Simulation summary

The reaction O-H* + GaMe3 → O-GaMe2* + CH4 (first ligand exchange) on wurtzite-phase ZnO(10-10) carrying 3.0 terminal OH/nm², 3.0 bridging OH/nm² and 3.0 H2O/nm² (1.34 nm² supercell) was studied in HSE06-D3(BJ)//r2SCAN+rVV10 (remark: r2SCAN+rVV10 missed its lab check on barriers), where its activation barrier relative to the adsorbed state equals 0.76 eV, its transition state energy with respect to the isolated reactants equals -0.23 eV, its backward barrier from the adsorbed products equals 2.07 eV and its overall activation energy, largest rise from any state to a later one, with desorption included equals 0.76 eV.

Within r2SCAN, Co substituting for W at the (112)[1-10] symmetric tilt grain boundary in C11b WSi2 (substituting on the most open W site, one solute atom per 0.82 nm²) (remark: not checked against measurements) is found to have a solute segregation energy, referenced to a substitutional site in bulk WSi2 (negative values favour segregation) of 0.15 eV.

Interstitial palladium in cubic zinc selenide was studied in r2SCAN with HSE06 band edges (remark: a lower state may be missing; a further charge may be stable; a charge may not be stable), where its upper limit of the stable charge-state range equals 2 e.

Within r2SCAN, near-interfacial O_i defect in an a-HfO2/a-InGaZnO4 stack (interface 1, depth 0.0 Å (a-HfO2), coordinated by 2 O at charge +2 and by 1 Ga, 1 Hf, 1 Zn at charge -2) (remark: one site in one model; shallow levels aren't counted; includes a wider rearrangement of the stack; the defect moves or rebonds away from this site; its depth differs with its charge) is found to have a lowest-formation-energy charge state with the Fermi level at the valence band edge of amorphous InGaZnO4 of 1 e and a stable defect charge for the Fermi level at the bottom of the conduction band of amorphous InGaZnO4 of -2 e.

Within r2SCAN, nitrogen diffusing interstitially in copper(I) oxide (Cu2O) [No. 224] (path: the lowest for long-range travel, charge +1) (remark: a rival form or path lies close; the supercell may bias an open shell's anisotropy; not checked against measurements) is found to have a dE_m/dε for in-plane biaxial strain, (001) plane (ε > 0 in tension, min. over orientations) of -16 meV/%, a dE_m/dε for in-plane biaxial strain, (001) plane (ε > 0 in tension, max. over orientations) of 40 meV/%, a min. dE_m/dε over orientations (uniaxial stress ∥ [110], tensile ε > 0) of -27 meV/% and a highest change in migration barrier per unit tensile strain over all orientations, uniaxial stress along [110] of 43 meV/%.

A Ga atom (with a share of the trapped electrons; neighbours O at 1.86, 1.88 and 1.89 Å; nearest metal In at 2.86 Å; 1.56 Å from the defect) at an O vacancy (charge 0; the missing O was bonded to 2 In and 1 Ga; nearest metals Ga at 1.6 Å, In at 1.9 Å, In at 2.6 Å, Ga at 3.1 Å and In at 3.6 Å) in amorphous In-Ga-O with In:Ga = 2:1 was studied in r2SCAN (remark: a learned potential made the glass), where its increase in s-electron count within the atomic sphere relative to the same atom without the defect equals 0.07.

RuF5* → RuF4* + F* on H-precovered, Al-terminated RuAl(100) (14.9 H/nm²) (supercell area of 1.07 nm²) was studied in harmonic transition-state theory on optB88-vdW//rev-vdW-DF2 (remark: the same calculation in rev-vdW-DF2 missed its lab check on clean surfaces' barriers; the layer rearranges into a higher form than its reference, and a lower one may exist; may be too fast, as any rise to the separated fragments isn't counted), where its log10 of the forward rate coefficient in s⁻¹ at 200 °C equals 6.9, its log10 of the forward rate coefficient in s⁻¹ at 300 °C equals 8.1 and its log10 of the forward rate coefficient in s⁻¹ at 400 °C equals 8.9.

Within PBE0-D3(BJ)//ωB97X-D3(BJ), the gas-phase dissociative electron attachment e⁻ + Mg(OiPr)2 → Mg(OiPr) + OiPr⁻ (remark: not checked against measurements) is found to have a thermodynamic energy threshold E_thr at 0 K of 2.19 eV.

Within RPBE at r2SCAN's lattice, C on Si's site next to Si on C's site in 4H-SiC [P63mc] (4H polytype, charge +1, Cs symmetry) is found to have an average distance between the defect C atom and 3 neighboring C atoms (96-site supercell, single k-point) of 1.644 Å and a Si–C bond length at the defect (96-site supercell, single k-point) of 1.850 Å.

the reactant complex of the gas-phase protolysis VOCl3 + HN(CH3)2 → VO(N(CH3)2)Cl2 + HCl (singlet) was studied in PW6B95-D3(BJ)//ωB97X-D3(BJ) (remark: not checked against measurements), where its relative enthalpy at 298 K (vs. separated reactants) equals -76.5 kJ/mol.

Within LDA, m-Hf0.5Zr0.5O2 (space group P21/c) with substitutional La at 12.5% of cation sites and F at 6.25% of anion sites (0 GPa, Hf14Zr14La4O60F4 quasirandom supercell, single configuration) is found to have a direction-averaged clamped-strain static permittivity of 19.3, a smallest principal component of the clamped static dielectric tensor of 17.2, a middle eigenvalue of the static dielectric tensor at fixed strain of 19.0 and a maximum principal static dielectric constant, strain-clamped of 21.5.

Cd on In's site in bixbyite In2O3 [Ia-3] (charge +1, spin 1, on the In site with 6 O at a mean 2.19 Å, about C2 symmetry, nucleus: O with 3 In at 2.16 to 2.19 Å and 1 Cd at 2.25 Å, 2.84 Å from the atom with the most spin, mean of 2 alike) was studied in PBEsol on HSE06 geometries (remark: a lower, rearranged state exists), where its isotropic part of the ¹⁷O hyperfine tensor equals -3.21 MHz, its ¹⁷O dipolar hyperfine coupling T (A∥ = a_iso + 2T) equals -10.7 MHz, its ¹⁷O quadrupole coupling constant equals -2.44 MHz and its atomic spin population (Voronoi partitioning) equals 0.140 electrons.

Hafnium diffusion via vacancies in tantalum carbide (TaC) [No. 225] (replacing tantalum, with a tantalum-site vacancy as its partner) was studied in PBEsol on r2SCAN geometries (remark: the same calculation in r2SCAN missed its lab check), where its Q at fixed vacancy concentration equals 5.76 eV.

Within ωB97M-V/SMD//B3LYP-D4, Ga–P bond oxidation in Ga(OH)2(H2O)-PH2 (GaP cluster model) by aqueous H2O2 (microsolvated by 4 additional H2O, c(etchant) = 1 mol/L, oxidation in multiple steps) (remark: this method missed its lab check; probably too high, as this functional overestimates saddles with a long O-O bond; includes the metal's uptake of water; the metal may hold too few waters) is found to have a free energy of transition state 3 relative to the isolated reactants, P-O bond forming while the Ga-P and O-O bonds break with H transfer, 25 °C of 95.1 kJ/mol.

Within harmonic transition-state theory on RPBE//rev-vdW-DF2, the dissociation of Si3H8* into SiH3SiH2* and SiH3* on the Si-terminated TaSi2(10-12) slab precovered by CH3O at 7.9 per nm² (supercell area of 1.53 nm²) (remark: the layer has a lower arrangement that the search missed; the surface itself rearranges; counts from the reactant's rearranged layer; the top may be too high, as its layer is in a higher form than the reactant's; the search may have missed a lower arrangement of the layer; may include a further rebuilding of the surface; getting through the layer probably has a higher barrier; only an estimate, as no saddle converged) is found to have a log10 of the reactive uptake coefficient at 300 °C, excluding site blocking by the layer of -33.7.

Within DD-RSH-CAM, gallium incorporated on the tantalum sublattice in Aurivillius-phase strontium bismuth tantalate [No. 36] (remark: a further charge may be stable) is found to have an upper limit of the stable charge-state range of 2 e and a minimum stable charge q_min of -2 e.

Ti substituted for Si at the coincidence interface of tetragonal MoSi2(110) and the Si-terminated 3C-SiC(111) surface (substituting at the most open Si lattice site, areal density one solute per 0.71 nm², 4:9 cell matching, rotation angle 0.1°, SiC in-plane strains of -2% and -2.3%) was studied in r2SCAN (remark: not checked against measurements; an idealized interface, with no sites tried inside the SiC), where its solute segregation energy, referenced to a substitutional site in bulk MoSi2 (negative values favour segregation) equals -1.21 eV.

Zr at the coincidence interface of Mo(110) with Si-terminated 3C-SiC(111) (one solute atom per 0.84 nm², matched at 6:5 surface cells, rotated by 19.5°, SiC strained by 2.3% and 0.2%) was studied in RPBE (remark: not checked against measurements; an idealized interface, with no sites tried inside the SiC), where its minimum segregation energy over all sites, relative to a substitutional site in bulk Mo (negative if bound) equals -0.84 eV.

a slab model of the orthorhombic Pca21 ZrO2 (011) surface (free-standing, 8 cation layers) (polar c axis, NH2⁻ groups added to the positive face and H⁺ ions to the negative face, 1 of each per 38 Å² surface cell) was studied in r2SCAN+rVV10 (remark: not checked against measurements; the bare film is only metastable; sensitive to the arrangement of H), where its IE shift vs. bare film (from bulk Ev, avg. of both faces) equals 0.35 eV.

Within r2SCAN, an O atom (bonded to 3 Ga; 3.44 Å from the defect) at an O vacancy (charge +2; the missing O was bonded to 3 Ga and 1 Zn; nearest metals Ga at 1.9 Å, Ga at 2.3 Å, Zn at 2.5 Å, Ga at 2.8 Å and Ga at 3.0 Å) in amorphous Ga-Zn oxide (Ga:Zn = 5:1) (remark: such values missed their lab check; a learned potential made the glass; includes a lasting rearrangement of the glass) is found to have a ¹⁷O quadrupole coupling constant (C_Q) of 6.39 MHz and an electric field gradient asymmetry parameter of 0.51.

Within r2SCAN, an O vacancy near the interface of Al2O3 on Si(001) (6.7 Å into the amorphous Al2O3 from interface 2, the lower (001) face of Si against Al2O3, at a site bonded to 3 Al) (remark: one site in one model; one charge is only metastable; the same calculation in HSE06 missed its lab check) is found to have a thermodynamic charge-state transition energy (+1/0) from the top of the silicon valence band of 0.77 eV.

An O atom (neighbours Ga at 1.87 Å (which has 4 O), Ga at 1.93 Å (4 O), Ga at 1.95 Å (5 O); 2.26 Å from the defect) at an O vacancy (charge 0; the missing O was bonded to 1 In and 2 Ga; nearest metals Ga at 1.6 Å, Ga at 2.1 Å, In at 2.2 Å, Ga at 3.0 Å and Ga at 3.3 Å) in amorphous In-Ga-O with In:Ga = 1:5 was studied in r2SCAN with a full core hole (remark: such values missed their lab check; a learned potential made the glass), where its O K-edge absorption onset shift relative to the same atom without the defect equals -0.16 eV and its shift of the intensity-weighted mean energy of the O K-edge absorption vs. the same atom with the defect absent equals 0.32 eV.

the reaction Ir(C2H4)2(Cp)* → Ir(C2H4)2* + (Cp)* on Ir(211) precovered with 7.7 O per nm² (supercell area of 1.82 nm²) was studied in r2SCAN+rVV10//rev-vdW-DF2 (remark: the same calculation in rev-vdW-DF2 missed its lab check on clean surfaces' barriers; the barrier may be too high, as the path starts above the reactants' lowest state; a lower path may have been missed; DFT didn't follow the whole path), where its intrinsic activation energy of the surface step, from the adsorbed reactant equals 1.26 eV.

Within HSE06-D3(BJ) on r2SCAN+rVV10 geometries, one He atom on free-standing graphene with a trivacancy (permeation TS) (remark: the spin state depends on the k-mesh) is found to have a net spin moment of 0.00 μB, a largest opposing on-site moment, absolute value inside the PAW augmentation sphere of 0.14 μB and a largest site-projected magnetic moment, absolute value within its PAW sphere of 0.61 μB.